First-principles data

Calculations on Ce at the Al position (Ce_Al) in Al₃YN₄ [Cm, no. 8] (an ordered alloy, on the 2a site with 4 N neighbours at a mean 1.96 Å) with r²SCAN with HSE06 band edges (remark: less sure for a partly filled d or f shell; the host's gap may be too narrow; not checked against measurements) yield a transition level ε(+1/0) measured from the VBM of 1.96 eV and a donor ionization energy (+1/0) of 1.75 eV.

Calculations on Ca on B's site in Al7BN8 [Cm] (an ordered alloy) with r²SCAN with HSE06 band edges + a polaron self-interaction correction (remark: the host's gap may be too narrow; this method missed its lab check) yield an acceptor ionization energy (0/-1) of 0.95 eV and a transition level ε(0/-1) measured down from the CBM of 4.13 eV.

Calculations on Te at the P position (Te_P) in ordered Ga₀.₂₅Al₀.₇₅P [P4̄3m, no. 215] (an ordered alloy) with r²SCAN with HSE06 band edges + a hydrogenic model with r²SCAN's band mass (remark: this method missed its lab check) yield a transition level ε(+1/0) measured from the VBM of 2.16 eV and a donor ionization energy (+1/0) of 0.15 eV.

Calculations on Y at the Al position (Y_Al) in magnesium aluminate spinel with DD-RSH-CAM (remark: the host's gap may be too wide) yield a transition level ε(+1/0) measured from the VBM of 1.47 eV, a donor ionization energy (+1/0) of 7.77 eV, an acceptor ionization energy (0/-1) of 8.95 eV and a transition level ε(0/-1) measured down from the CBM of 0.29 eV.

With DD-r²SCAN, we obtain for the B–Ti complex (B_Si–Ti_Hf) in zircon-type hafnium silicate (in its lowest form at each charge) (remark: the pair may not be bound; not checked against measurements) a transition level ε(-2/-3) measured from the VBM of 7.21 eV, a pressure coefficient of ε(-2/-3) − E_V of 47 meV/GPa and a pressure coefficient of the (-2/-3) transition level relative to the conduction band, as depth below the CBM of -23 meV/GPa.

With HISS, we obtain for the C–N complex (Cᵢ–Nᵢ) in diamond cubic silicon [Fd3̄m, no. 227] (net spin 1 μB at charge 0 and 0 μB at charge -1) (remark: this method missed its lab check) an acceptor ionization energy (0/-1) of 1.11 eV and a transition level ε(0/-1) measured down from the CBM of 0.31 eV.

With dielectric-dependent range-separated hybrid r²SCAN, we obtain for adjacent substitutional niobium (on the molybdenum site) and carbon (on the sulfur site) in free-standing monolayer 2H-MoS₂ (remark: such values missed their lab check) a transition level ε(+1/0) measured from the VBM of 0.35 eV, a donor ionization energy (+1/0) of 2.40 eV, an absolute (+1/0) transition level (vacuum level = 0) of -6.31 eV, an acceptor ionization energy (0/-1) of 1.17 eV, a transition level ε(0/-1) measured down from the CBM of 1.59 eV and an absolute (0/-1) transition level (vacuum level = 0) of -5.49 eV.

Calculations on N on O's site next to Zn on Ga's site in InGaZnO4 [P2/m] (with its cations ordered, on the O site with 2 Ga + 2 Zn neighbours at a mean 2.03 Å, net spin 1 μB at charge -1 and 0 μB at charge -2) with DD-r²SCAN (remark: the pair isn't bound at some charges) yield a transition level ε(-1/-2) measured from the VBM of 3.38 eV and a transition level ε(-1/-2) measured down from the CBM of 0.70 eV.